Simulation summary

According to PBEsol ΔSCF on r2SCAN+rVV10 geometries, a surface In atom (bonded to 5 O, and to O of the adsorbate; 1.0 Å below the adsorbate-free surface's top heavy atom; one of 2 alike) beside intact adsorbed acetylacetone (enol) on pristine bixbyite-type In<sub>2</sub>O<sub>3</sub>(111) (adsorbed at a surface density of 0.56 × 10¹⁴ per cm²) (remark: its calibration, in a metal, may not carry over; at best metastable, as a reacted form is lower) has an E<sub>B</sub>(In 3d5/2) (adsorbate-free surface E<sub>vac</sub> = 0, calibrated to one experimental line) of 449.40 eV.